Calculated properties

r2SCAN predicts that tetragonal Rb2PtCl2F4 (I4/mmm, #139) has a volume of 20.6 Å³/atom.
r2SCAN + spin-orbit coupling predicts that manganese palladium boride (Mn$_{5}$Pd$_{15}$B) (P4/mmm) has a magnetocrystalline anisotropy K of -0.17 MJ/m³, a magnetocrystalline anisotropy (MCA) of -0.067 meV per magnetic atom and a magnetic polarization J (spin only) of 0.90 T.
r2SCAN predicts that Ba2LuCu3O6 (P4/mmm) has a first-neighbor distance r(Cu–O) of 1.80 Å, a first-neighbor distance r(Lu–O) of 2.37 Å and a first-neighbor distance r(Ba–O) of 2.76 Å.
r2SCAN gives intermetallic Ca$_{2}$Ag$_{5}$ (Ibam) a volume of 21.7 Å³/atom.
r2SCAN+U gives radium chromium fluoride (RaCrF$_{6}$) (C2/m) a formation energy from the elements of -3.33 eV/atom.
r2SCAN predicts that intermetallic Sr$_{5}$Pd$_{2}$Au (I4/mcm) has a volume of 31.9 Å³/atom.
r2SCAN+rVV10 gives C$_{18}$H$_{14}$FNO$_{4}$ (P2$_{1}$) a hull distance of 258 meV per atom, a cohesive energy (E$_{coh}$) of 5.21 eV/atom and a crystal density of 1.57 g/cc.
r2SCAN gives zirconium tin carbide (Zr$_{4}$SnC$_{3}$) (P6$_{3}$/mmc) a density of states at the Fermi energy of 0.29 per eV per atom.
r2SCAN+U gives CaW2O(PO4)2 (Pnma) a total magnetic moment per atom of 0.00 Bohr magnetons per atom.
r2SCAN+U predicts that calcium niobium molybdenum oxide (Ca$_{2}$NbMoO$_{6}$) (C2/m) has a largest sphere-integrated spin magnetisation of 1.65 μB.
r2SCAN + spin-orbit coupling gives BaZnOTe (P3m1) a SOC-induced valence-band spin splitting of 0.00 meV, a spin-splitting energy ΔE (CB) of 7 meV and a conduction-band spin-splitting coefficient α of 0.40 eV Å.
r2SCAN+rVV10 gives intermetallic Mg$_{2}$SnBi (P4/mmm) a DOS at the Fermi level (SOC included) of 0.40 per eV per atom.